Computed values

Q: What does DFT-r2SCAN give for an In atom (with a share of the trapped electrons; neighbours O at 2.27, 2.27, 2.29 and 2.40 Å; nearest metal Zn at 2.68 Å; 1.6 Å from the defect) at an O vacancy (charge 0; the missing O was bonded to 1 In and 3 Zn; nearest metals Zn at 1.6 Å, In at 1.6 Å, Zn at 2.3 Å, Zn at 3.0 Å and Zn at 3.1 Å) in low-density a-InGaZnO₄ model with ρ = 4.75 g·cm⁻³ (remark: such values missed their lab check, which had only other elements; a learned potential made the glass; includes a lasting rearrangement of the glass)?
A: The ¹¹⁵In NMR quadrupolar coupling parameter C_Q is -196 MHz and the electric field gradient asymmetry parameter is 0.27.

Task: estimate the LAK on r2SCAN geometries result for an In atom (bonded to 6 O; 3.98 Å from the defect) at interstitial H (charge -1; as H on metal; nearest metals In at 1.9 Å, In at 1.9 Å, In at 2.9 Å, Zn at 3.3 Å and Ga at 3.4 Å) in a-InGaZnO (In:Ga:Zn = 2:1:1) (remark: such values missed their lab check, which had only other elements; a learned potential made the glass; usually not the lowest form at this charge).
Answer: ¹¹⁵In NMR quadrupolar coupling parameter C_Q 169 MHz

Task: estimate the r2SCAN with semicore states result for an In atom (bonded to 5 O at 2.08 to 2.26 Å) in amorphous In-Zn-O with In:Zn = 2:1 (defect-free, melt-quenched sample 2) (remark: such values missed their lab check, which had only other elements; a learned potential made the glass).
Answer: ¹¹⁵In NMR quadrupolar coupling parameter C_Q 144 MHz

Q: What does DFT-r2SCAN give for an In atom (with a share of the trapped electrons; neighbours O at 2.10, 2.17, 2.38 and 2.42 Å; nearest metal In at 2.81 Å; 3.99 Å from the defect) at interstitial H (charge -1; as a hydroxyl; nearest metals Zn at 2.3 Å, Zn at 2.4 Å, Ga at 2.5 Å, In at 2.7 Å and In at 3.0 Å) in a-InGaZnO (In:Ga:Zn = 1:2:1) (remark: such values missed their lab check, which had only other elements; a learned potential made the glass; metals trap two of the electrons, and in HSE06 such forms are almost never as stable as charge +1)?
A: The ¹¹⁵In NMR quadrupolar coupling parameter C_Q is 314 MHz and the electric field gradient asymmetry parameter is 0.51.